{"compound": "OsAl", "space_group": "Pm-3m", "system": "Pd migration by the vacancy mechanism, on Os's site, paired with a vacancy of Os", "method": "optB86b-vdW on r2SCAN geometries", "remark": "not checked against measurements; an upper bound; activation energies built on it missed their lab check", "migration barrier in all three dimensions [eV]": 2.95, "maximum saddle-point energy of the dopant-moving jumps, with the lowest dopant–vacancy pair as zero [eV]": 2.10}
{"compound": "titanium diboride", "space_group": "#191", "system": "vacancy-mediated migration of La, Ti-site substitutional–vacancy pair, vacancy also on the Ti site", "method": "RPBE on r2SCAN geometries", "remark": "not checked against measurements; activation energies built on it missed their lab check", "migration energy in the (001) plane [eV]": 5.52, "upper bound on the migration barrier for three-dimensional diffusion [eV]": 7.84, "maximum saddle-point energy of the dopant-moving jumps, with the lowest dopant–vacancy pair as zero [eV]": 2.38}
{"compound": "RhAl", "space_group": "Pm-3m", "system": "Na migration by the vacancy mechanism, on Al's site, paired with a vacancy of Al", "method": "RPBE on r2SCAN geometries", "remark": "not checked against measurements; an upper bound; activation energies built on it missed their lab check", "migration barrier in all three dimensions [eV]": 1.88, "maximum saddle-point energy of the dopant-moving jumps, with the lowest dopant–vacancy pair as zero [eV]": 1.46}
{"compound": "diffusion of the interstitial N along the coincidence interface of Al-terminated θ-CuAl2(001) with TiN(001)", "system": "matched at 1:4 surface cells, rotated by 0°, TiN strained by 0.3% and 0.3%", "method": "DFT-PBEsol", "remark": "the same calculation in r2SCAN missed its lab check; an idealized interface", "migration energy along [010] [eV]": 1.81, "migration energy along [1̄00] [eV]": 1.81, "lowest activation energy for migration along the boundary minus that in the bulk [eV]": 0.25, "migration barrier in the easiest direction minus the bulk's, plus the segregation energy [eV]": 0.21}
{"compound": "Pd2Si", "space_group": "P-62m", "system": "Pt migration by the vacancy mechanism, on Pd's site, paired with a vacancy of Pd", "method": "PBEsol on r2SCAN geometries", "remark": "not checked against measurements; activation energies built on it missed their lab check", "migration energy along [001] [eV]": 1.32, "upper bound on the migration barrier for three-dimensional diffusion [eV]": 1.49, "maximum saddle-point energy of the dopant-moving jumps, with the lowest dopant–vacancy pair as zero [eV]": 1.06}
{"compound": "adatom of molybdenum on the C11b MoSi₂(101) surface with silicon as the topmost layer", "system": "unreconstructed, termination with the lowest surface energy", "method": "DFT-r2SCAN", "remark": "this method missed its lab check on pure metals' adatoms; this ideal face wouldn't be stable in equilibrium", "migration energy along [010] [eV]": 0.97}
{"compound": "Nb4N3", "space_group": "I4/mmm", "system": "Ga migration by the interstitial mechanism", "method": "optB86b-vdW on r2SCAN geometries", "remark": "not checked against measurements", "migration energy in the (001) plane [eV]": 3.67, "upper bound on the migration barrier for three-dimensional diffusion [eV]": 4.80, "formation energy of the highest transition state for Ga migration, referenced to bulk Ga [eV]": 7.25}
{"compound": "tungsten disilicide", "space_group": "#139", "system": "interstitial Ge (Geᵢ) diffusion", "method": "DFT-r2SCAN", "remark": "not checked against measurements", "migration energy in the (001) plane [eV]": 2.53, "migration barrier in all three dimensions [eV]": 2.99}
{"compound": "Mo2C", "space_group": "Pbcn", "system": "Sb migration by the vacancy mechanism, on Mo's site, paired with a vacancy of Mo, axes a < c < b", "method": "optB86b-vdW on r2SCAN geometries", "remark": "not checked against measurements; activation energies built on it missed their lab check", "migration energy along [100] [eV]": 4.22, "upper bound on the migration barrier within the (010) plane [eV]": 4.28, "upper bound on the migration barrier for three-dimensional diffusion [eV]": 4.35, "maximum saddle-point energy of the dopant-moving jumps, with the lowest dopant–vacancy pair as zero [eV]": 3.99}
{"compound": "hexagonal La2O3", "space_group": "P-3m1", "system": "Pd migration by the interstitial mechanism, path: the lowest for long-range travel within one plane, charge 0", "method": "DFT-HSE06", "remark": "not checked against measurements", "Em [eV]": 0.11}
{"compound": "AlSc", "space_group": "#221", "system": "vacancy-mediated migration of Ca, Sc-site substitutional–vacancy pair, vacancy also on the Sc site", "method": "optB86b-vdW on r2SCAN geometries", "remark": "not checked against measurements; the whole cell distorts, so it may depend on the cell's size; an upper bound; activation energies built on it missed their lab check", "migration barrier in all three dimensions [eV]": 1.67, "maximum saddle-point energy of the dopant-moving jumps, with the lowest dopant–vacancy pair as zero [eV]": 1.24}
{"compound": "gallium phosphide", "system": "interstitial Cl (Clᵢ) diffusion, path: the lowest for long-range travel, charge -1", "method": "DFT-PBEsol", "remark": "not checked against measurements", "Em [eV]": 0.61}
{"compound": "vanadium nitride", "space_group": "#187", "system": "vacancy-mediated migration of Pd, V-site substitutional–vacancy pair, vacancy also on the V site", "method": "RPBE on r2SCAN geometries", "remark": "not checked against measurements; a structure wasn't relaxed in its final electronic state; activation energies built on it missed their lab check", "migration energy in the (001) plane [eV]": 2.91, "upper bound on the migration barrier for three-dimensional diffusion [eV]": 2.91}
{"compound": "diffusion of the pair of substitutional Cl and a vacancy on Al sites along the coincidence interface of Al3Sc(111) with Ti-terminated TiN(111)", "system": "matched at 1:4 surface cells, rotated by 0°, TiN strained by -3.4% and -3.4%", "method": "DFT-r2SCAN", "remark": "this method missed its lab check; an idealized interface", "migration energy along [101̄] [eV]": 1.67, "migration energy along [1̄21̄] [eV]": 1.67, "lowest activation energy for migration along the boundary minus that in the bulk [eV]": 0.07, "migration barrier in the easiest direction minus the bulk's, plus the segregation energy [eV]": 0.06}
{"compound": "tantalum hemicarbide", "space_group": "#164", "system": "vacancy-mediated migration of Li, Ta-site substitutional–vacancy pair, vacancy also on the Ta site", "method": "PBEsol on r2SCAN geometries", "remark": "not checked against measurements; activation energies built on it missed their lab check", "migration energy in the (001) plane [eV]": 3.65, "upper bound on the migration barrier for three-dimensional diffusion [eV]": 6.00, "maximum saddle-point energy of the dopant-moving jumps, with the lowest dopant–vacancy pair as zero [eV]": 2.37}
{"compound": "titanium monosilicide", "space_group": "#62", "system": "interstitial W (Wᵢ) diffusion, axes b < c < a", "method": "DFT-r2SCAN", "remark": "not checked against measurements; a lower path may be missing", "migration energy along [010] [eV]": 1.20, "migration barrier in all three dimensions [eV]": 1.62, "formation energy of the highest transition state for W migration, referenced to bulk W [eV]": 7.12, "migration barrier for purely interstitial diffusion, without occupying a host lattice site [eV]": 0.40}
{"compound": "hafnium carbide", "space_group": "#225", "system": "vacancy-mediated migration of Ge, C-site substitutional–vacancy pair, vacancy also on the C site", "method": "DFT-r2SCAN", "remark": "not checked against measurements; activation energies built on it missed their lab check", "migration barrier in all three dimensions [eV]": 3.60, "maximum saddle-point energy of the dopant-moving jumps, with the lowest dopant–vacancy pair as zero [eV]": 3.52}
{"compound": "diffusion of the interstitial Al along the Σ13 (510)[001] symmetric tilt grain boundary in rock-salt TiN", "method": "DFT-PBEsol", "remark": "not checked against measurements", "migration energy along [001] [eV]": 0.56}
{"compound": "diffusion of the pair of substitutional Cu and a vacancy on Al sites along the Σ5 (210)[001] symmetric tilt grain boundary in L12 Al3Sc", "method": "DFT-PBEsol", "remark": "not checked against measurements", "migration energy along [001] [eV]": 0.67, "migration energy along [12̄0] [eV]": 1.43, "lowest activation energy for migration along the boundary minus that in the bulk [eV]": -0.49, "migration barrier in the easiest direction minus the bulk's, plus the segregation energy [eV]": -1.96}
{"compound": "trimolybdenum silicide", "space_group": "#223", "system": "interstitial Fe (Feᵢ) diffusion", "method": "optB86b-vdW on r2SCAN geometries", "remark": "not checked against measurements", "migration barrier in all three dimensions [eV]": 0.92, "formation energy of the highest transition state for Fe migration, referenced to bulk Fe [eV]": 5.38}
{"compound": "HfSiO4", "space_group": "I41/amd", "system": "C migration by the vacancy mechanism, path: the lowest for long-range travel along one line, on O's site, paired with a vacancy of O, charge -2", "method": "DD-r2SCAN", "remark": "not checked against measurements", "Em [eV]": 4.11}
{"compound": "diffusion of the pair of substitutional Nb and a vacancy on Al sites along the Σ5 (310)[001] symmetric tilt grain boundary in CsCl-type IrAl", "method": "DFT-r2SCAN", "remark": "not checked against measurements", "migration energy along [001] [eV]": 2.86, "migration energy along [13̄0] [eV]": 5.31, "lowest activation energy for migration along the boundary minus that in the bulk [eV]": -1.03, "migration barrier in the easiest direction minus the bulk's, plus the segregation energy [eV]": -2.54}
{"compound": "diffusion of the pair of substitutional S and a vacancy on Ni sites along the (011) twin boundary in MnP-type NiSi", "method": "DFT-r2SCAN", "remark": "not checked against measurements; a path might leave an antisite behind", "migration energy along [100] [eV]": 2.44, "lowest activation energy for migration along the boundary minus that in the bulk [eV]": 0.28, "migration barrier in the easiest direction minus the bulk's, plus the segregation energy [eV]": -0.47}
{"compound": "ditantalum nitride", "space_group": "#162", "system": "vacancy-mediated migration of Rh, Ta-site substitutional–vacancy pair, vacancy also on the Ta site", "method": "optB86b-vdW on r2SCAN geometries", "remark": "not checked against measurements; activation energies built on it missed their lab check", "migration energy in the (001) plane [eV]": 3.18, "upper bound on the migration barrier for three-dimensional diffusion [eV]": 3.72, "maximum saddle-point energy of the dopant-moving jumps, with the lowest dopant–vacancy pair as zero [eV]": 1.66}
{"compound": "diffusion of the interstitial H in bulk B20 CoSi", "method": "DFT-PBEsol", "remark": "the same calculation in r2SCAN missed its lab check", "migration energy barrier [eV]": 0.98}
{"compound": "zirconium diboride", "space_group": "#191", "system": "vacancy-mediated migration of Ta, Zr-site substitutional–vacancy pair, vacancy also on the Zr site", "method": "PBEsol on r2SCAN geometries", "remark": "not checked against measurements; activation energies built on it missed their lab check", "migration energy in the (001) plane [eV]": 7.12, "upper bound on the migration barrier for three-dimensional diffusion [eV]": 8.57, "maximum saddle-point energy of the dopant-moving jumps, with the lowest dopant–vacancy pair as zero [eV]": 7.12}
{"compound": "Al₃Ni₂", "space_group": "#164", "system": "vacancy-mediated migration of Zn, Ni-site substitutional–vacancy pair, vacancy also on the Ni site", "method": "DFT-r2SCAN", "remark": "not checked against measurements; an upper bound; activation energies built on it missed their lab check", "migration energy in the (001) plane [eV]": 2.96, "upper bound on the migration barrier for three-dimensional diffusion [eV]": 2.99, "maximum saddle-point energy of the dopant-moving jumps, with the lowest dopant–vacancy pair as zero [eV]": 1.69}
{"compound": "diffusion of the pair of substitutional P and a vacancy on Co sites along the Σ5 (310)[001] symmetric tilt grain boundary in fluorite CoSi2", "method": "RPBE", "remark": "not checked against measurements; the defect's lowest form includes an antisite, and might come apart; a path might leave an antisite behind; a lower path may exist", "migration energy along [001] [eV]": 3.74, "migration energy along [13̄0] [eV]": 4.31, "lowest activation energy for migration along the boundary minus that in the bulk [eV]": 1.79, "migration barrier in the easiest direction minus the bulk's, plus the segregation energy [eV]": -0.56}
{"compound": "tantalum carbide", "space_group": "#225", "system": "vacancy-mediated migration of In, C-site substitutional–vacancy pair, vacancy also on the C site", "method": "RPBE on r2SCAN geometries", "remark": "not checked against measurements; activation energies built on it missed their lab check", "migration barrier in all three dimensions [eV]": 2.86, "maximum saddle-point energy of the dopant-moving jumps, with the lowest dopant–vacancy pair as zero [eV]": 2.71}
{"compound": "iridium oxide", "space_group": "#136", "system": "vacancy-mediated migration of vanadium, Ir-site substitutional–vacancy pair, vacancy also on the Ir site", "method": "RPBE on r2SCAN geometries", "remark": "not checked against measurements; activation energies built on it missed their lab check", "migration barrier in all three dimensions [eV]": 4.44, "maximum saddle-point energy of the dopant-moving jumps, with the lowest dopant–vacancy pair as zero [eV]": 3.16}
{"compound": "AlTa₂C", "space_group": "#194", "system": "vacancy-mediated migration of Sb, Al-site substitutional–vacancy pair, vacancy also on the Al site", "method": "optB86b-vdW on r2SCAN geometries", "remark": "not checked against measurements; activation energies built on it missed their lab check", "migration energy in the (001) plane [eV]": 0.70, "maximum saddle-point energy of the dopant-moving jumps, with the lowest dopant–vacancy pair as zero [eV]": 0.53}
{"compound": "surface V_Si on LaSi₂(101) (ThSi₂ prototype, Si termination)", "system": "outermost atoms shifted to the lowest-energy configuration found without enlarging the as-cut cell", "method": "RPBE", "remark": "the same calculation in r2SCAN missed its lab check on pure metals' adatoms; this form of the face wouldn't be stable in equilibrium", "migration energy along [010] [eV]": 0.67}